First-principles data

Calculations on MnRuRhSn (No. 216) with r²SCAN + SOC yield a magnetic anisotropy constant of 0.12 MJ/m³ and a magnetic anisotropy energy of 0.047 meV per magnetic atom.
With r²SCAN with HSE06 band edges, we obtain for Mn on Nb's site in sulvanite Cu3NbS4 (P-43m) (remark: further charges may be stable) a transition level below conduction band (-1/-2) of 0.13 eV.